solid Fe(C7H5Cl2)(C5H5) (C7H5Cl2 has SMILES ClC(Cl)=C[c-]1cccc1), molecular crystal, space group P21/c, 4 formula units per primitive cell | r2SCAN+rVV10//rev-vdW-DF2 (remark: the same calculation in rev-vdW-DF2 missed its lab check on differences between like compounds) | electronic sublimation energy (no vibrational corrections): 111.6 kJ/mol | ΔH_sub(298 K): 106.4 kJ/mol